| compound | space group | case | functional | result |
|---|---|---|---|---|
| luzonite Ga3AlAs4 | P-43m | interstitial N, an ordered alloy | r²SCAN | nitrogen Bader net charge at a total defect charge of 0 -1.76 e; nitrogen Bader net charge at a total defect charge of -1 -1.74 e |
| YAG (Y$_{3}$Al$_{5}$O$_{12}$) | Ia$\bar{3}$d | N$_{\mathrm{O}}$ | r²SCAN | nitrogen Bader net charge at a total defect charge of +3 -0.13 e |